| compound | theory | remark | result |
|---|---|---|---|
| I-42d ZnSiAs2(110) on C2/m HgCdO2(11-1) | r2SCAN+rVV10 with HSE06 band edges | - | VBM of ZnSiAs2 relative to HgCdO2 1.10 eV; CBM of ZnSiAs2 relative to HgCdO2 0.947 eV |
| AgCuS(110)/cubic C(100) junction, fit 2 | r2SCAN+rVV10 with HSE06 band edges | - | VBM of AgCuS relative to C 0.688 eV; CBM of AgCuS relative to C -3.49 eV |
| BaZrO3(100)/AlSb(110) junction | r2SCAN+rVV10 with HSE06 band edges | - | VBM of BaZrO3 relative to AlSb -3.50 eV; CBM of BaZrO3 relative to AlSb -0.370 eV |
| AlAs(110)/BaSnO3(110) junction | r2SCAN+rVV10 with HSE06 band edges | - | VBM of AlAs relative to BaSnO3 2.94 eV; CBM of AlAs relative to BaSnO3 2.33 eV |
| Cs2S3(110)/SnSe2(0001) junction | r2SCAN+rVV10 with HSE06 band edges | - | VBM of Cs2S3 relative to SnSe2 0.649 eV; CBM of Cs2S3 relative to SnSe2 1.80 eV |
| CrN(100)/Ba3In2O6(001) junction | r2SCAN+rVV10 with HSE06 band edges | - | VBM of CrN relative to Ba3In2O6 1.20 eV; CBM of CrN relative to Ba3In2O6 0.699 eV |
| RbBr(100)/CaIr2P2(10-10) junction | r2SCAN+rVV10 with HSE06 band edges | - | VBM of RbBr relative to CaIr2P2 -3.83 eV; CBM of RbBr relative to CaIr2P2 0.863 eV |
| MgBr2(0001)/TiO2(110) (P42/mnm) junction | r2SCAN+rVV10 with HSE06 band edges | - | VBM of MgBr2 relative to TiO2 0.162 eV; CBM of MgBr2 relative to TiO2 2.25 eV |
| KO(111)/CaMg2Sb2(0001) junction | r2SCAN+rVV10 with HSE06 band edges | - | VBM of KO relative to CaMg2Sb2 -2.61 eV; CBM of KO relative to CaMg2Sb2 0.451 eV |
| Nd2O2Te(103)/CdZnTe2(100) [zincblende (110)] junction, fit 2 | r2SCAN+rVV10 with HSE06 band edges | 4f levels left out | VBM of Nd2O2Te relative to CdZnTe2 -0.0821 eV; CBM of Nd2O2Te relative to CdZnTe2 0.561 eV |
| HgI2(001)/AlF3(01-12) junction | r2SCAN+rVV10 with HSE06 band edges | - | VBM of HgI2 relative to AlF3 7.18 eV; CBM of HgI2 relative to AlF3 -1.79 eV |
| R-3m Sb2Te3(0001) on R-3m Bi2Te3(0001) | r2SCAN+rVV10 with HSE06 band edges | - | VBM of Sb2Te3 relative to Bi2Te3 0.513 eV; CBM of Sb2Te3 relative to Bi2Te3 0.463 eV |
| t-ZrO2(001)/NaN3(01-12) junction | r2SCAN+rVV10 with HSE06 band edges | - | VBM of ZrO2 relative to NaN3 -1.25 eV; CBM of ZrO2 relative to NaN3 -0.794 eV |
| P212121 Rb2S5(001) on Fd-3m Si(110) | r2SCAN+rVV10 with HSE06 band edges | - | VBM of Rb2S5 relative to Si -1.17 eV; CBM of Rb2S5 relative to Si 0.469 eV |
| NaMgAs(001)/InGaSb2(100) [zincblende (110)] junction, fit 2 | r2SCAN+rVV10 with HSE06 band edges | - | VBM of NaMgAs relative to InGaSb2 -0.652 eV; CBM of NaMgAs relative to InGaSb2 0.991 eV |
| R-3m Th3N4(0001) on Fd-3m Ge(111) | r2SCAN+rVV10 with HSE06 band edges | - | VBM of Th3N4 relative to Ge -1.22 eV; CBM of Th3N4 relative to Ge 0.339 eV |